| Crystal | Space group | Case | Method | Remark | Result |
|---|---|---|---|---|---|
| La2FeZnO6 | R-3 | at 10 GPa | r2SCAN | doubtful; without LO-TO splitting | maximum zone-center phonon frequency (no LO-TO splitting) 702 1/cm |
| half-Heusler ScPdSb | - | +1% biaxial strain in the (001) plane | HSE12 | - | calculated minimum direct energy gap 1.522 eV |
| ZrCo3Al2 | P4/mmm | - | r2SCAN+rVV10 | - | enthalpy of formation -0.37 eV/atom |
| V2CuGa | Pmmm | - | PET-MAD-S 1.6 (machine-learned potential) | - | mean atomic volume 13.0 Å³ per atom |
| Sc2CoAl8 | P4/mmm, #123 | - | r2SCAN | - | enthalpy of formation -0.49 eV/atom |
| LaSbO4 | Cmmm | - | PBEsol | - | calculated bandgap 0.94 eV |
| In2AgSn2 | P-3m1, #164 | - | r2SCAN | - | ρ 7.172 g cm⁻³; average nearest-neighbor distance 2.923 Å; cell parameter a 4.456 Å; c 7.742 Å; mean In-site bond distance (CN = 8) 3.132 Å |
| BaLaS2F | P4/nmm, #129 | +0.5% biaxial strain in the (100) plane | PET-OMat-S (machine-learned potential) | without LO-TO splitting | maximum zone-center phonon frequency (no LO-TO splitting) 351 1/cm |
| K3EuBi2S6 | C2/m, #12 | - | PBEsol | without LO-TO splitting | maximum zone-center phonon frequency (no LO-TO splitting) 239 1/cm |
| KTlPdCl3Br | Pm | - | vdW-DF3-opt2 | - | orientationally averaged effective hole mass (harmonic average) 1.353 m_0; ω_max(Γ) of the simulation cell 317.8 1/cm; energy relative to the composition-weighted average of Tl2PdCl3Br and K2PdCl3Br in their Amm2 forms 1.618 meV per atom |
| CdI2-type SiS2 | - | at 4.5 GPa | rev-vdW-DF2 | - | calculated minimum direct energy gap 1.994 eV |
| SnZrCl6 | R-3 | -0.8% uniaxial strain along [0001] | PET-MAD-S 1.6 (machine-learned potential) | - | softest optical mode frequency at q = 0 (negative if unstable) 43.89 1/cm |
| Ba2GaVO6 | Fm-3m, #225 | - | PBEsol | - | Hill-averaged shear modulus GH 95.57 GPa; Young's modulus (Voigt–Reuss–Hill average) 241.2 GPa; elastic constant C11 256.3 GPa; elastic constant C12 125.1 GPa; elastic constant C44 123.0 GPa |
| Ti2CoAl8 | P4/mmm, #123 | - | SCAN | - | calculated bandgap 0.00 eV |
| GaAl5PAs5 | P3m1, #156 | - | PBEsol | - | enthalpy of formation -0.43 eV/atom |
| Cu2CdGeS2Se2 | Fmm2, #42 | -3.6% biaxial strain in the (001) plane, other dimensions held | HSE06 | - | average nearest-neighbor distance 2.293 Å; shortest S–neighbor distance in the first coordination shell 2.225 Å; maximum distance from S to its first-shell neighbors 2.499 Å |
| BaSrAuGe | R3m | - | PBEsol | - | softest optical mode frequency at q = 0 (negative if unstable) 64.26 1/cm; phonon-induced electrical resistivity parallel to the basal plane at 300 K 98.41 μΩ·cm; phonon contribution to the c-axis resistivity at 300 K 357.5 μΩ·cm; electron-phonon coupling constant λ 0.525; electronic mean free path at T = 300 K 2.733 nm |
| Cu3TaS3Te | R3m, #160 | - | HSE06 | - | softest optical mode frequency at q = 0 (negative if unstable) 75.26 1/cm |
| InGaSTe | P3m1, #156 | - | r2SCAN+D3(BJ) | - | mean atomic volume 28.3 Å³ per atom |
| Al4BAs3Bi2 | R3m, #160 | - | PET-OMat-S (machine-learned potential) | - | softest optical mode frequency at q = 0 (negative if unstable) 26.65 1/cm |
| NbWHfC3 | P3m1, #156 | - | PET-MAD-S 1.6 (machine-learned potential) | - | elastic constant C44 65.67 GPa; Poisson's ratio from the Hill-averaged bulk and shear moduli 0.342; polycrystalline longitudinal sound velocity 5.525 km s⁻¹; polycrystalline shear wave velocity 2.707 km s⁻¹; elastic-constant Debye temperature TD 374.1 K |
| AlTe | P63/mmc | - | PBEsol+D3(BJ) | - | calculated bandgap 0.00 eV |
| greenockite (CdS) | - | +2% uniaxial strain along [11-20] | r2SCAN | - | mean strain normal to the load axis -0.752 % |
| MoNi2 | Fd-3m, #227 | - | HSE06 | doubtful: a missing or small moment may come from starting with too little spin, or none | Hill-averaged shear modulus GH 148.8 GPa; Young's modulus (Voigt–Reuss–Hill average) 376.4 GPa; elastic constant C11 441.7 GPa; elastic constant C12 178.6 GPa; elastic constant C44 161.6 GPa |